First-principles data

At the r2SCAN+rVV10 level, the ligand transfer F* + SOCl2 → Cl* + SOFCl, which hands Cl to a top Zr atom (originally bonded to 5 F and 3 O) on fluorinated monoclinic ZrO2(-111), with 18.0 F per nm² (1.33 nm² cell) (remark: not checked against measurements; other bonds change too; the ligand ends on another atom; the starting site has a lower form; the surface is metastable, as it has a lower form) shows a reaction energy (from the separated reactants to the separated products) of 0.37 eV. At the DFT (r2SCAN) level, antipolar orthorhombic ZrO2 (space group Pbca) in which vanadium substitutes for 3.12% of the cations and nitrogen for 1.56% of the anions (zero external stress, random alloy modelled by one Zr31VO63N SQS) (remark: not checked against measurements) shows a computed band gap (counting any defect levels) of 2.57 eV. According to PBEsol ΔSCF on r2SCAN geometries, the N_i–B_Ga complex in wurtzite GaN (charge +3, atom: Ga with 4 N at 1.90 to 2.45 Å, 3.3 Å from the defect) (remark: such values missed their lab check, which had only other elements) has a core-level Ga 2p binding-energy shift (relative to the perfect crystal) of 1.52 eV. At the DFT-PBEsol level, wurtzite-structure AlN containing 4.17 at.% zinc and 4.17 at.% germanium relative to total cations (σ = 0, Al44Zn2Ge2N48 SQS (one configuration), lowest path found for P reversal of 48 f.u., no constraint on the path) (remark: not checked against measurements) shows a switching barrier of 91.2 meV per formula unit. According to r2SCAN on r2SCAN+rVV10 geometries, intact adsorbed AlMeCl2 on bare Mo(110) (coverage 0.89 per nm²) (remark: at best metastable, as a reacted form is lower) has a work function with the adsorbate of 4.57 eV. According to r2SCAN+rVV10 + transition-state theory with a kT/h prefactor, a near-interface Hf-O bond (regular, non-defective) in the HfO2/InP(001) stack with the In-terminated substrate (3.0 Å into the amorphous HfO2 from interface 1, the upper cation-terminated (001) face of InP against HfO2, total charge 0, reaction: Hf-O + H2 → Hf-H + H-O) (remark: one path at one site in one model; the bonds that change differ from those named; not checked against measurements) has a log10 of the zero-point-corrected forward rate per second (at 125 °C) of 6.6, a log10 of the zero-point-corrected forward rate per second (at 400 °C) of 9.4, a log10 of the zero-point-corrected reverse rate per second (at 125 °C) of 9.2 and a log10 of the zero-point-corrected reverse rate per second (at 400 °C) of 10.9. According to DFT (r2SCAN), an O atom (bonded to 4 Zn at 1.95 to 2.03 Å) in gallium zinc oxide (amorphous, 1 Ga per 5 Zn) (quenched, defect-free, sample ID 5) (remark: such values missed their lab check; a learned potential made the glass; the sign means little, as η is near 1) has a quadrupole coupling C_Q of ¹⁷O of 1.71 MHz and a field-gradient asymmetry η of 0.91. At the DFT (r2SCAN) level, a Ga atom (bonded to 5 O at 1.88 to 2.02 Å) in amorphous 1:4:1 indium-gallium-zinc oxide (quenched, defect-free, sample ID 7) (remark: such values missed their lab check; a learned potential made the glass; the sign means little, as η is near 1) shows a quadrupole coupling C_Q of ⁷¹Ga of 7.9 MHz and a field-gradient asymmetry η of 0.91. At the HISS level, V_O + H near the interface of a-SiO2 on a-InGaZnO4 (within non-crystalline InGaZnO4, 3.1 Å from interface no. 2) (remark: one site in one model; a lower structure may be missing; the passivant doesn't stay bonded at the defect; its depth differs with its charge; not checked against measurements) shows a binding energy (positive if bound) relative to a free H atom (charge +2 before and after) of 2.56 eV. At the ωB97M-V//ωB97X-D3(BJ) level, the gas-phase dissociative electron attachment e⁻ + Hf(NHtBu)(OMe)3 → Hf(OMe)3 + NHtBu⁻ (remark: not checked against measurements) shows a thermochemical threshold energy at 0 K of 3.62 eV. According to BEEF-vdW on rev-vdW-DF2 geometries, an ordered monolayer of the phosphonic acid C6H7O3P (R-PO(OH)2 → RPO3H* + ½ H2, R = phenyl) on clean β-Mo2N(001) (grafting density 3.69 molecules/nm², 2 per simulation cell) (remark: not checked against measurements; r2SCAN+rVV10's magnetism here may be an artefact) has a work function of the uncoated surface of 4.06 eV. According to DFT (r2SCAN), an extra O atom in amorphous Ti47N33O20 (in one cell, at the highest saddle of the easiest endless path, with nearby atoms Ti 1.79, Ti 2.11, Ti 2.13 Å away) (remark: a learned potential made the glass) has a Bader charge of O of -1.19 e, a rough partial volume of O of 10.9 Å³ and a largest displacement of a host atom (one of N) of 1.06 Å. According to DFT (r2SCAN), the N_O–Mg_Sc complex in bixbyite Sc2O3 (charge +1, C1 symmetry, local vibrational mode: the only one, mainly a stretch of O-N) (remark: its lab check passed, but had no case like this) has an isotope shift of the harmonic wavenumber (¹⁵N in place of ¹⁴N at the defect's N) of -17.9 cm-1 and an isotope shift of the harmonic wavenumber (¹⁸O in place of ¹⁶O at an O 1.41 Å from the defect's N) of -24.4 cm-1. According to PBEsol ΔSCF on r2SCAN+rVV10 geometries, an F atom (bonded to C, and to Ta of the surface) of intact adsorbed CHF3 on bare cubic TaN(100), distorted (coverage 0.65 per nm²) (remark: its lab check passed, but had no case like this; the thin slab distorts; the surface is metastable, as it has a lower form; the slab is probably too thin, so it may be 0.4 eV off) has a core-level F 1s binding energy (from the Fermi level, calibrated to one measured line) of 688.95 eV. According to LAK on r2SCAN geometries, an O atom (bonded to 1 In, 1 Ga and 1 Zn; 2.74 Å from the defect) at an O vacancy holding two H (charge 0; as two H on metals; the missing O was bonded to 2 Ga and 1 Zn; nearest metals Zn at 1.7 Å, Ga at 1.9 Å, Ga at 2.1 Å, Ga at 3.1 Å and Zn at 3.3 Å) in amorphous 1:2:1 indium-gallium-zinc oxide (remark: such values missed their lab check; a learned potential made the glass) has a quadrupole coupling C_Q of ¹⁷O of 4.58 MHz. According to r2SCAN+rVV10, the band of the C-C stretch of CH3 bonded to C (mixed with the rock of CH3 bonded to C; skeletal bend at C bonded to three C and N; the highest in wavenumber of 3 such; 2 modes per cell) at the reacting site before the step O-H* + O-SiH2(NHtBu)* → (O)2SiH2* + tBuNH2 (earlier: SiH2(NHtBu)2 binds at O-H and loses NHtBu as tBuNH2) on amorphous InGaZnO4 surface model (OH coverage = 6.9 nm⁻²) (1.2 nm² surface cell) (remark: such values missed their lab check in r2SCAN+rVV10; one small patch, and a learned potential made the glass) has a harmonic wavenumber of the band's lowest mode of 1237 cm-1 and a harmonic wavenumber of the band's highest mode of 1243 cm-1. At the RPBE level, a cluster of 3 manganese atoms on a clean NiSi(010) surface, orientation given in Pnma with b the shortest axis (lowest-energy configuration found, surface reaction allowed) (remark: the same calculation in r2SCAN+rVV10 missed its lab check; may include a change of the surface itself; it reacts with the surface, and a lower structure may well be missing; its magnetic state differs between methods; the thin slab distorts; the surface is metastable, as it has a lower form) shows a binding energy per atom against isolated adatoms (positive if bound) of 0.07 eV and a binding energy per atom against free atoms (positive if bound) of 3.47 eV. According to r2SCAN with a full core hole, an O atom (of a hydroxyl; neighbours Ga at 1.86 Å (which has 5 O), In at 2.26 Å (6 O); H at 0.982 Å; 0.98 Å from the defect) at interstitial H (charge +1; as a hydroxyl; nearest metals Ga at 2.3 Å, Ga at 2.5 Å, Ga at 2.7 Å, In at 2.9 Å and In at 3.1 Å) in indium gallium oxide (amorphous, 1 In per 5 Ga) (spectrum broadened by 1 eV, photon energies calibrated using the experimental ZnO peak) (remark: such values missed their lab check; a learned potential made the glass) has an onset of the O K-edge absorption (where the cross-section reaches 0.25 Mb) of 533.49 eV, a centroid of the O K-edge absorption (over 528 to 548 eV) of 539.67 eV, a peak energy of the O K-edge absorption (1st of 2 peaks) of 537.6 eV and a peak energy of the O K-edge absorption (2nd of 2 peaks) of 539.3 eV. According to r2SCAN-D4//ωB97X-D3(BJ), WCl5 + PH3 → W(PH2)Cl4 + HCl (gas-phase protonolysis) (remark: the same calculation in ωB97M-V missed its lab check on activation energies; strong spin-orbit coupling is left out) has an activation enthalpy at 298 K (from separated reactants, doublet path) of 58.9 kJ/mol. At the harmonic transition-state theory on optB88-vdW//rev-vdW-DF2 level, the elementary step CH3OH* → CH3* + OH* on Ru(0001) at an O precoverage of 11.8 nm⁻² (supercell area of 1.02 nm²) (remark: the same calculation in rev-vdW-DF2 missed its lab check on clean surfaces' barriers; the barrier may be too high, as the path starts above the reactants' lowest state) shows a log10 of the forward rate constant in s⁻¹ (200 °C) of -9.5, a log10 of the forward rate constant in s⁻¹ (300 °C) of -5.5, a log10 of the forward rate constant in s⁻¹ (400 °C) of -2.7, a log10 of the backward rate constant in s⁻¹ (300 °C, per site at unit coverages) of -1.7 and a log10 of the reaction probability per collision from the gas (300 °C, if the layer doesn't block it) of -15.5. According to rev-vdW-DF2//r2SCAN+rVV10, the reaction O-H* + NbCl5 → O-NbCl4* + HCl (first ligand exchange) on hydroxylated m-HfO2(-111) slab carrying 2.3 terminal OH and 2.3 bridging OH groups per square nanometre (cell area 1.31 nm²) (remark: not checked against measurements; includes a rearrangement of the surface; other bonds change too) has an adsorption energy before reaction (negative if bound) of -2.64 eV. At the DFT (r2SCAN) level, a Zn atom (bonded to 4 O; 2.90 Å from the defect) at interstitial H (charge +1; as a hydroxyl; nearest metals Zn at 2.3 Å, Zn at 2.4 Å, In at 2.5 Å, In at 2.7 Å and Zn at 2.9 Å) in indium zinc oxide (amorphous, 1 In per 5 Zn) (remark: not checked against measurements; a learned potential made the glass; without the cell's charged background, about 0.2 eV higher per unit of positive charge; with the core hole its sign may differ) shows an initial-state Zn 1s binding-energy shift (relative to its element's mean in the defect-free film) of 0.07 eV and an initial-state Zn 1s binding-energy shift (relative to the same atom without the defect) of -0.02 eV. According to B3LYP-D4/C-PCM with 12 explicit outer waters, aqueous [Ir(C2H4NO2)(H2O)4]²⁺ (octahedral, singlet, ligand bound by 1 amine N and 1 carboxyl O; ligand, in any protonation state: glycinate) has a mean bond length from Ir to the ligand's carboxyl O of 2.034 Å, a mean bond length from Ir to the ligand's amine N of 2.056 Å, a mean bond length from Ir to water of 2.087 Å, a number of hydrogen bonds donated to the outer waters of 10 and a number of hydrogen bonds accepted from the outer waters of 3. According to RPBE//rev-vdW-DF2, the elementary step CH3CH2CH3* + * → CH3CH2CH2* + H* on Ir(100) (remark: not checked against measurements) has a reaction energy (each species adsorbed separately) of -0.09 eV. According to DFT (r2SCAN), P-4m2 GaAlAs2 with 6.8×10²⁰ C atoms/cm³ occupying 3.12% of the As positions (ordered-alloy model without spin-orbit coupling, periodic arrangement of neutral dopant atoms, undoped bulk r2SCAN cell dimensions) (remark: the same calculation in HSE06 missed its lab check) has a rise of the absorption edge of 0.147 eV, an optical effective mass of the holes of 0.499 m_e and a unscreened plasma energy of 1.37 eV. According to r2SCAN + harmonic transition-state theory, Cl migration by the interstitial mechanism in RuTi (space group Pm-3m) (remark: not checked against measurements; most of the impurity would be trapped at vacancies, so a measured diffusivity would be lower) has a log10 of the diffusivity in m²/s (100 °C) of -23.5, a log10 of the diffusivity in m²/s (400 °C) of -15.9, a log10 of the diffusivity in m²/s (800 °C) of -12.3, an activation energy of diffusion (Arrhenius slope at 400 °C) of 1.27 eV and a log10 of the diffusion prefactor D0 in m²/s (400 °C) of -6.3. At the HISS level, V_O + N near the interface of a-Al2O3 on a-InGaZn4O7 (within non-crystalline Al2O3, 1.9 Å from interface no. 1) (remark: one site in one model; a lower structure may be missing; includes a wider rearrangement of the stack; not checked against measurements) shows a binding energy (positive if bound) relative to a free N atom (Fermi level at the VBM of amorphous InGaZn4O7) of 6.48 eV. According to DFT (LDA), Al/Mo co-substituted Pca2₁ HfO2 (Al on 6.25% of cation sites, Mo on 3.12% of cation sites) (σ = 0, Hf29Al2MoO64 SQS (one configuration), lowest path found for P reversal of 32 f.u., no constraint on the path) (remark: not checked against measurements; the saddle is unconfirmed) has a switching barrier of 39.7 meV per formula unit. At the DFT (r2SCAN) level, an O atom (bonded to 3 Ga; 3.61 Å from the defect) at interstitial H (charge -1; as a hydroxyl; nearest metals Ga at 2.3 Å, Ga at 2.5 Å, Ga at 2.5 Å, Ga at 2.6 Å and In at 3.0 Å) in indium gallium oxide (amorphous, 1 In per 2 Ga) (remark: not checked against measurements; a learned potential made the glass; metals trap two of the electrons, and in HSE06 such forms are almost never as stable as charge +1; includes a lasting rearrangement of the glass; without the cell's charged background, about 0.2 eV higher per unit of positive charge; with the core hole its sign may differ) shows an initial-state O 1s binding-energy shift (relative to its element's mean in the defect-free film) of 0.46 eV and an initial-state O 1s binding-energy shift (relative to the same atom without the defect) of -0.09 eV. According to RPBE on rescaled r2SCAN geometries, a free-standing 0.63 nm diameter [001] nanowire of Al3Hf (space group I4/mmm) (D022 structure, 16 atoms per repeat, as Al12Hf4, 300 K, current along the wire) (remark: not checked against measurements; partly reconstructed from the ideal cut) has a ballistic conductance of 0.825 G₀, a ballistic conductance per cross-sectional area of 0.203 ×10¹⁵ S/m², a ratio to the bulk's ballistic conductance per area of 0.438, a ratio to the bulk's conductivity (at the same constant relaxation time) of 0.180 and a share of the ballistic conductance in the majority spin channel of 36 %. At the r2SCAN+rVV10 level, the etch step (*Ge)GeH2F + HF(g) → *GeH + GeH2F2(g) (HF breaking the last Ge-Ge back bond) on hydrogen-terminated germanium (111) with one Ge-H bond per top-layer atom (cell area 1.25 nm²) (remark: its k-points omit Γ, so the gap may be too wide) shows a highest occupied level of the slab (before the step, relative to vacuum) of -4.82 eV, a lowest unoccupied level of the slab (before the step, relative to vacuum) of -3.34 eV and a highest occupied level of the slab (after the step, with any gaseous product gone, relative to vacuum) of -4.69 eV. According to DFT (r2SCAN), an O atom (bonded to 2 In and 1 Ga; 2.67 Å from the defect) at an O vacancy with one H 3.6 Å away (charge -1; as H on metal; the missing O was bonded to 3 In and 1 Ga; the metals nearest to the vacant site are Ga at 1.3 Å, In at 1.7 Å, In at 2.6 Å, In at 2.6 Å and In at 3.7 Å) in indium gallium oxide (amorphous, 3 In per 1 Ga) (remark: such values missed their lab check; a learned potential made the glass; metals trap two of the electrons, and in HSE06 such forms are almost never as stable as charge +1) has a quadrupole coupling C_Q of ¹⁷O of 5.55 MHz and a field-gradient asymmetry η of 0.32.